First-principles data

| Crystal | Symmetry | Case | Method | Remark | Result |
|---|---|---|---|---|---|
| zinc-blende GaAs | F-43m | Ru on Ga's site, net spin 0 μB at charge +1 and 1 μB at charge 0 | hybrid DFT (HSE06) | such energies were too low in their lab check | vertical optical emission energy, conduction band to defect, charge +1 before capture 0.57 eV; vertical photoionisation energy for electron release from charge state 0 0.91 eV; vertical transition energy for radiative hole capture, initial charge state 0 0.44 eV; E_abs for hole photoemission to the valence band from q = +1 (vertical) 0.78 eV |
| gaseous SiF3(OCH2CF3) | - | name: trifluoro(2,2,2-trifluoroethoxy)silane | ωB97X-D3(BJ) | - | silicon–fluorine distance (centre to ligand) 1.572 Å; d(Si–O) 1.611 Å; smallest angle between two Si–F bonds at the same Si atom 108 deg; largest F–Si–F bond angle 109 deg; F-Si-O bond angle (min.) 108 deg; largest fluorine–silicon–oxygen bond angle 113 deg |
| Si4O5N2 in non-crystalline form | - | reaction Si-N + HF → Si-F + H-N of one molecule with one Si-N bond, one representative scissile bond of 1.73 Å making angles of 131° and 131° at N, first shells: 2 O and 2 N around the attacked Si, 3 Si around the leaving N | r²SCAN+rVV10 | a learned potential made the glass | zero-point vibrational energy correction for the pre-reactive complex with respect to the separated molecule and glass 0.07 eV |
| gas-phase ion-pair formation e⁻ + SiMeF → SiF⁺ + CH3⁻ + e⁻ | - | - | ωB97M-V//ωB97X-D3(BJ) | not checked against measurements | reaction threshold energy from thermochemistry at 0 K 10.39 eV |
| gas-phase proton-transfer reaction TaBr5 + HCOOH → Ta(HCOO)Br4 + HBr | - | - | transition-state theory with Eckart tunneling on PBE0-D3(BJ)//ωB97X-D3(BJ) | the same calculation in ωB97M-V missed its lab check on rates; overstated, as the saddle lies below the reactants; another path may be far faster | log10(k_∞/cm³ molecule⁻¹ s⁻¹) at 100 °C -14.8; log10(k_∞/cm³ molecule⁻¹ s⁻¹) at 200 °C -14.6; log10(k_∞/cm³ molecule⁻¹ s⁻¹) at 300 °C -14.4; log10(k_∞/cm³ molecule⁻¹ s⁻¹) at 400 °C -14.3 |
| Si–Hf pair (neutral atoms, isolated) | - | ΔE = E_pair − ΣE_atom, lowest electronic state identified | scalar-relativistic CCSD(T) | not checked against measurements; lacks spin-orbit coupling, which matters here | pair potential V(r) at r = 0.9 Å 185.1 eV; pair potential V(r) at r = 1 Å 118.9 eV; pair potential V(r) at r = 1.1 Å 76.23 eV; pair potential V(r) at r = 1.2 Å 48.80 eV; pair potential V(r) at r = 1.3 Å 31.22 eV; pair potential V(r) at r = 1.4 Å 19.82 eV |
| amorphous SiO2 with 4.1 OH per nm² | - | Si atom (in a molecule with no bond to the surface; bonded to N and 3 C) of intact adsorbed SiMe3(NEt2), coverage 0.69 per nm² | r²SCAN+rVV10 | one small patch, and a learned potential made the glass; the surface is metastable, as it has a lower form; at best metastable, as a reacted form is lower | d(Si–N) 1.79 Å; shortest Si–C bond 1.86 Å; longest Si–C bond length 1.87 Å; height above the topmost non-hydrogen atom of the adsorbate-free surface 0.7 Å |
| short-circuited W(110)/Hf0.5Zr0.5O2(001)/W(110) capacitor with a polar Pca2_1 film | - | 8 cation planes thick, ordered alloy, bcc W strained to fit the film, abrupt single-domain model, polarization counted from cubic fluorite, with W in place of all the outermost cations and 1 O added for each outermost cation at its top interface, polarized toward the top interface | LDA on r²SCAN+rVV10 geometries | the same calculation in HSE06 missed its lab check | electron barrier Φ_e at the interface with negative bound polarization charge 1.28 eV; Φ_n (P pointing toward the interface) 1.11 eV; hole Schottky barrier height with polarization pointing away from the interface 2.72 eV; hole barrier height for polarization directed toward the interface 2.88 eV |
| SiMe3(OEt) adsorbed on bare θ-TaN(0001), ending in Ta | - | coverage 1.12 per nm², intact | rev-vdW-DF2 | the surface is metastable, as it has a lower form; at best metastable, as a reacted form is lower in r2SCAN+rVV10 | length of the shortest adsorbate-to-surface O-Ta bond 2.21 Å |
| bare C54-TiSi2(001) | - | surface Ti atom (bonded to 8 Si, and to Cl of the adsorbate; 0.1 Å above the adsorbate-free surface's top heavy atom) beside reacted ClF3 (split into Cl (on Ti) and 3 × F (on Ti)), coverage 0.64 per nm² | r²SCAN ΔSCF on r²SCAN+rVV10 geometries | its lab check passed, but had no case like this; the thin slab distorts; the surface is metastable, as it has a lower form; other products may be lower | ΔBE(Ti 2p3/2) vs. the substrate peak 0.97 eV; Ti 2p3/2 core-level shift excluding final-state screening, relative to the same line of the substrate 1.23 eV; ΔBE_final(Ti 2p3/2) vs. substrate peak -0.26 eV |
| zinc-blende Al0.75Sc0.25N doped with 12.5% Be on the cation sublattice and compensated by 4.17% vacancies on the N sublattice | - | fully relaxed, single Al30Sc12Be6N46 SQS | DFT (PBEsol) | not checked against measurements | cell length a 4.465 Å |
| the gas-phase reaction Sn(OEt)2 → Sn(OH)(OEt) + C2H4 | - | - | PBE0-D3(BJ) | - | magnitude of the imaginary frequency at the transition state 1824 cm^-1; d_TS(C-H), breaking bond 1.453 Å; d_TS(O-C), breaking bond 1.793 Å; O···H separation in the TS structure for the nascent bond 1.210 Å |